We ran PBE0-D3(BJ)//ωB97X-D3(BJ) on gaseous TiCl4(py) (name: tetrachloro(pyridine)titanium) (remark: not checked against measurements) and found that its vertical ionization energy is 9.82 eV, its IP_ad is 9.18 eV, its vertical electron affinity (VEA) is 2.04 eV, its adiabatic electron affinity (AEA) is 2.52 eV and its anion vertical detachment energy is 2.89 eV.
We ran CCSD(T)//ωB97X-D3(BJ) on gaseous ZnCl(NC4H8) (name: chloro(pyrrolidino)zinc) (remark: not checked against measurements) and found that its vertical ionization energy is 8.09 eV, its IP_ad is 7.69 eV, its adiabatic electron affinity (AEA) is 0.54 eV and its anion vertical detachment energy is 1.82 eV.
We ran CCSD(T)//ωB97X-D3(BJ) on gaseous Ru(allyl)Br(CO) (name: (allyl)bromo(carbonyl)ruthenium) (remark: not checked against measurements) and found that its vertical ionization energy is 8.60 eV, its IP_ad is 8.31 eV, its vertical electron affinity (VEA) is 0.78 eV, its adiabatic electron affinity (AEA) is 1.70 eV and its anion vertical detachment energy is 2.99 eV.
When gaseous TeMe(OSiMe3) (name: methyl(trimethylsiloxo)tellurium) is calculated with PBE0-D3(BJ)//ωB97X-D3(BJ) (remark: not checked against measurements), the vertical ionization energy is 7.73 eV, the IP_ad is 7.38 eV, the adiabatic electron affinity (AEA) is 0.87 eV and the anion vertical detachment energy is 2.17 eV.
When gaseous Mo(C2Me2)(CO)5 (name: (2-butyne)pentacarbonylmolybdenum) is calculated with PBE0-D3(BJ)//ωB97X-D3(BJ) (remark: not checked against measurements), the vertical ionization energy is 7.56 eV, the IP_ad is 7.22 eV, the AEA to a weakly bound anionic complex of fragments is 1.01 eV and the negative-ion vertical detachment energy (ion made up of loosely held fragments) is 1.88 eV.
When gaseous TiCpBr2 (name: dibromo(cyclopentadienyl)titanium) is calculated with ωB97M-V//ωB97X-D3(BJ) (remark: not checked against measurements; unsure, as CCSD(T) disagrees), the vertical ionization energy is 7.96 eV.
We ran B2GP-PLYP-D3(BJ)//ωB97X-D3(BJ) on gaseous InCl2(hmds) (name: (bis(trimethylsilyl)amido)dichloroindium) (remark: not checked against measurements) and found that its vertical ionization energy is 8.95 eV, its IP_ad is 8.38 eV, its vertical electron affinity (VEA) is 0.36 eV, its adiabatic electron affinity (AEA) is 1.96 eV and its anion vertical detachment energy is 3.17 eV.
We ran ωB97M-V//ωB97X-D3(BJ) on gaseous SnCl3(hfac) (name: trichloro(hexafluoroacetylacetonato)tin) (remark: not checked against measurements) and found that its vertical ionization energy is 10.67 eV, its IP_ad is 9.90 eV, its vertical electron affinity (VEA) is 2.13 eV, its adiabatic electron affinity (AEA) is 2.87 eV and its anion vertical detachment energy is 3.49 eV.